DFT results

* fluorinated wurtzite ZnO(101̄0) with 11.9 F/nm², reaction Zn* + 2 F* + 2 H(Me2amd)(g) → Zn vacancy + Zn(Me2amd)2(g) + 2 HF(g) (Me2amd = N,N'-dimethylacetamidinate) at a top Zn atom (originally bonded to 4 F and 1 O), 1.34 nm² surface cell: r2SCAN+rVV10 (remark: this method missed its lab check on which materials etch; the surface is metastable, as it has a lower form) overall ΔE per removed atom 2.69 eV
* tantalum heminitride [P3̄1m], migration of the Al interstitial: RPBE on r2SCAN geometries (remark: not checked against measurements) in-plane migration barrier, (001) plane 1.57 eV, barrier to long-range 3D migration 2.17 eV, formation energy of the highest transition state for Al migration, referenced to bulk Al 7.63 eV, energy of the true interstitial relative to the lowest-energy configuration, in which it occupies a host site 0.16 eV, direct interstitial hopping barrier (no intermediate substitutional configuration) 1.41 eV
* the reaction (CH3)3CN* + O* → CH3C(CH2)(CH3)N* + OH* on Mo(111): harmonic transition-state theory on rev-vdW-DF2 (remark: this method missed its lab check on barriers) 200 °C forward rate constant per site at unit coverages, log10(k/s⁻¹) 3.0, 300 °C forward rate constant per site at unit coverages, log10(k/s⁻¹) 4.6, 400 °C forward rate constant per site at unit coverages, log10(k/s⁻¹) 5.8, log10 of the reverse rate coefficient in s⁻¹ per surface site at 300 °C, for unit coverages of the reacting species 8.0
* 4H-carborundum, point defect Nᵢ, 4H polytype, charge +2, spin 1/2, about Cs symmetry, nucleus: Si with 4 C at 1.84 to 1.90 Å, 2.67 Å from the atom with the most spin: r2SCAN on HSE06 geometries (remark: the isotropic part lacks core polarization) Si-29 contact hyperfine constant -44.9 MHz, b(²⁹Si) (A∥ = a + 2b) -13.1 MHz